Computed values

reaction RhCp(CO)2* → Rh(cyclo[CCHCHCHCH])(CO)2* + H* on Rh(100) by RPBE//rev-vdW-DF2 (remark: this method puts whole depositions too far uphill; an adsorbate's ring lies on the surface, and has nearly left its metal) -> ΔEr (each adsorbed species calculated separately) -0.64 eV
elementary step *BOC(CH3)(CHC(CH3)(O)) → *acac + *B over Ir(100), acac: acetylacetonate by rev-vdW-DF2 (remark: not checked against measurements) -> ΔEr (each adsorbed species calculated separately) 0.17 eV
dissociation of adsorbed Cu(CH3N(CH2)CH2CH(CH3)O) into adsorbed Cu and adsorbed CH3N(CH2)CH2CH(CH3)O on Al/Cu-terminated θ-CuAl2(101) by RPBE//rev-vdW-DF2 (remark: this method puts whole depositions too far uphill; the surface itself rearranges) -> ΔEr (each adsorbed species calculated separately) 0.13 eV
step SiH4* + I* -> SiH3* + HI* over Sc/Si-terminated ScSi(010), axes c < a < b by RPBE//rev-vdW-DF2 (remark: not checked against measurements) -> ΔEr (each adsorbed species calculated separately) 2.16 eV
reaction Ni(dmap)2* → Ni(dmap)* + dmap* on Ni/Si-terminated NiSi(111) precovered with 10.4 O per nm², 1.54 nm² cell, dmap: 1-dimethylamino-2-propoxide by optB88-vdW//rev-vdW-DF2 (remark: this method puts whole depositions too far uphill; the surface itself rearranges; the layer rearranges into a lower form than its reference; an adsorbed state may be short-lived; the layer has a lower arrangement that the search missed; may include a further rebuilding of the surface) -> ΔEr (each adsorbed species calculated separately) -3.27 eV
the reaction NH3* + I* → NH2* + HI* on W(110) by optB88-vdW//rev-vdW-DF2 (remark: not checked against measurements) -> ΔEr (each adsorbed species calculated separately) 1.53 eV
reaction H2* → 2 H* on Si-terminated C54-TiSi2(111) precovered with 17.6 H per nm², simulation cell of 1.36 nm² in the surface plane by rev-vdW-DF2 (remark: not checked against measurements; the surface itself rearranges; the layer has a lower arrangement that the search missed; the search may have missed a lower arrangement of the layer; may include a further rebuilding of the surface) -> ΔEr (each adsorbed species calculated separately) -0.41 eV
(CH3)3CNH2* → (CH3)3CNH* + H* on Hf/N-terminated HfN(100) by rev-vdW-DF2 (remark: not checked against measurements) -> ΔEr (each adsorbed species calculated separately) -0.41 eV
otherwise H-covered AlN(0001), reaction H2(g) + C2H5* → H* + C2H6(g) (exchange with a surface group; the molecule's H atom bonds to the surface group's C atom, and the rest of the molecule stays on the surface) at a surface Al atom, H on three top atoms in four, a neighbouring Al bears H, 1.00 nm² cell by r2SCAN+rVV10 (remark: not checked against measurements) -> E_rxn (separated products vs. separated reactants) 0.31 eV, best-site reaction energy including product desorption, from separated reactants to separated products (best of the sites found) 0.15 eV
bond scission in SiH2F* yielding SiH2* + F* on Si-terminated HfSi(210) (axes chosen so that b < c < a) by optB88-vdW//rev-vdW-DF2 (remark: not checked against measurements) -> ΔEr (each adsorbed species calculated separately) -0.48 eV
reaction Cu(P(CH3)3)(Cp)* + O* → Cu(P(CH3)3)* + cyclo[CH(O)CHCHCHCH]* on Cu(111) by RPBE//rev-vdW-DF2 (remark: this method puts whole depositions too far uphill) -> ΔEr (each adsorbed species calculated separately) 0.25 eV
amorphous Si3N4 functionalized with NH2 (4.3/nm²) and NH (4.3/nm²), etch step (*N)SiF3 + HCl(g) → *NH + SiClF3(g) (HCl breaking the last Si-N back bond; once the site has reacted with 2 HF), Si site, reactant r(Si-F) = 1.57, 1.58, 1.59 Å and r(Si-N) = 1.68 Å, rupture of the 1.68 Å bond, A_cell = 1.16 nm² by rev-vdW-DF2//r2SCAN+rVV10 (remark: not checked against measurements; its edge-sharing tetrahedra may be unusually reactive; one patch of a glass that a learned potential made; one site of one small amorphous model; the reference surface relaxed to a lower form; the surface is metastable, as it has a lower form) -> energy of reaction for infinitely separated reactants and products 0.07 eV, energy of the adsorbed products relative to the separated reactants -0.09 eV
(2×1) Si0.5Ge0.5(100) with one fluorine atom chemisorbed on each atom of the surface dimers, etch step (*Ge)(*GeF)(*Si)SiF + H(g) → (*GeF)(*Si)SiHF + *Ge• (H• breaking the Si-Ge back bond, from the Si side), at a site with one Si that starts bonded to F at 1.59, Si at 2.35, Ge at 2.39 and Ge at 2.47 Å, whose 2.39 Å bond breaks, 1.22 nm² cell by HSE06-D3(BJ)//r2SCAN+rVV10 with a ωB97M-V cluster correction (remark: not checked against measurements; one random arrangement of the alloy) -> reaction energy from separated reactants to product -1.25 eV
otherwise bare InSb(110), reaction Cl* + H* → HCl(g) (recombinative desorption) at two top atoms that face each other across a trough (In-Cl and Sb-H), 1.80 nm² slab cell by r2SCAN+rVV10 (remark: not checked against measurements) -> E_rxn to fully separated products 0.79 eV, reaction energy to the adsorbed products, before desorption 0.33 eV, energy required to desorb the gaseous product 0.46 eV
dissociation of adsorbed Ta(CH3)3(NH)Cl2 to adsorbed Ta(CH3)3Cl2 and NH on N-terminated ε-TaN(10-11) by r2SCAN+rVV10//rev-vdW-DF2 (remark: this method puts whole depositions too far uphill) -> ΔEr (each adsorbed species calculated separately) -1.11 eV
bare α-quartz SiO2(0001), closed by siloxane bridges, reaction Sn(NMe2)4 → Sn(NMe2)3* + NMe2* (dissociative adsorption), 1.44 nm² slab cell by ωB97M-V//r2SCAN+rVV10 (remark: not checked against measurements; another bond may react more easily; may be largely strain) -> reaction energy relative to the separated reactants 2.51 eV
reaction Si3H8* → SiH3SiH2* + SiH3* on Si-terminated PtSi(011) (axes b < a < c) precovered with 3.8 CH3 per nm², simulation cell of 1.58 nm² in the surface plane by rev-vdW-DF2 (remark: not checked against measurements) -> ΔEr (each adsorbed species calculated separately) -1.46 eV
Si32P4O74 model of phosphosilicate glass with one phosphorus atom per eight silicon atoms, reaction P-O + CH3OH → P-OCH3 + H-O of one molecule with one P-O bond, for one representative 1.58 Å P–O bond, attacked P coordinated by 4 O, leaving O by 2 P, P–O–P angle 132° by r2SCAN+rVV10 (remark: this method missed its lab check on reaction energies; the glass is a bond-switching model) -> energy of the product minus that of the free molecule plus the empty glass -0.14 eV
otherwise H-covered Ge(110), reaction I* + H* → HI(g) (recombinative desorption) at two top atoms that face each other across a trough (Ge-I and Sn-H), 1.36 nm² cell by HSE06-D3(BJ)//r2SCAN+rVV10 (remark: not checked against measurements) -> E_rxn to fully separated products 2.52 eV
adsorbed AlH3I → adsorbed AlH2I + adsorbed H on η2-CuAl(001) with Al/Cu termination, lattice axes labelled so that b < c < a by rev-vdW-DF2 (remark: this method puts whole depositions too far uphill) -> ΔEr (each adsorbed species calculated separately) 0.24 eV
reaction Al(CH3CH(CH2)CH3)2(iPr-amd)* → Al(CH3CH(CH2)CH3)(iPr-amd)* + CH3CH(CH2)CH3* on Al-terminated Ni2Al3(10-11), iPr-amd: N,N'-diisopropylacetamidinate by optB88-vdW//rev-vdW-DF2 (remark: this method puts whole depositions too far uphill) -> ΔEr (each adsorbed species calculated separately) -1.23 eV
the reaction Rh(CH2CHCH2)(CH2CHCH)* → Rh(CH2CHCH2)* + CH2CHCH* on Al/Rh-terminated RhAl(110) precovered with 11.9 Al per nm², 1.01 nm² cell by RPBE//rev-vdW-DF2 (remark: this method puts whole depositions too far uphill) -> ΔEr (each adsorbed species calculated separately) -1.55 eV
otherwise hydrogen-covered 4H-SiC(11-20), reaction C2H2(g) → C2H2* (addition to dangling bonds; one C atom bonds to each site) at two top atoms that face each other across a trough (bare Si and bare C), 1.07 nm² slab cell by rev-vdW-DF2//r2SCAN+rVV10 (remark: not checked against measurements) -> reaction energy relative to the separated reactants -4.60 eV
reaction Al(EtCp)(CH3)* → Al(CH3)* + (EtCp)* on Al/Ru-terminated RuAl(110) by RPBE//rev-vdW-DF2 (remark: this method puts whole depositions too far uphill; an adsorbate's ring lies on the surface, and has nearly left its metal) -> ΔEr (each adsorbed species calculated separately) -0.59 eV